[WC] CuCoO4 (space group Cmmm): average DOS within approximately ±0.4 eV of the Fermi level = 0.750 states/eV per atom, spin polarization ratio near the Fermi energy = -16.50 %, largest single-site spin moment (m_max) = 0.856 μ_B
[DFT (LDA)] MoTaS2Se2 (space group P3m1) (remark: doubtful): average DOS within approximately ±0.4 eV of the Fermi level = 0.360 states/eV per atom
[DFT-r2SCAN] W2NbCN2 (space group P-6m2), V_W (q = 0) defect, calculated in a cell of 24 atoms: average DOS within approximately ±0.4 eV of the Fermi level = 0.213 states/eV per atom
[DFT-PBE] Al2InCaAs (space group P3m1): average DOS within approximately ±0.4 eV of the Fermi level = 0.366 states/eV per atom
[DFT-PBE] ordered Hf0.5Zr0.5 (space group P-6m2), Ta_Zr defect, doped at 1 in 18, biaxially strained by +2% in the (0001) plane: average DOS within approximately ±0.4 eV of the Fermi level = 0.991 states/eV per atom
[AM05] GaMoMg14 (space group Amm2), V_Mg (q = 0) defect (site 4 of 7), calculated in a cell of 32 atoms: average DOS within approximately ±0.4 eV of the Fermi level = 0.550 states/eV per atom
[DFT (LDA)] Mg2Cu3Ag (space group R-3m), Au substituting for Cu, 16.7% Au (remark: doubtful: the k-mesh, or the interpolation on it, may be too coarse): average DOS within approximately ±0.4 eV of the Fermi level = 0.363 states/eV per atom
[DFT-r2SCAN] beta-Zr: average DOS within approximately ±0.4 eV of the Fermi level = 1.820 states/eV per atom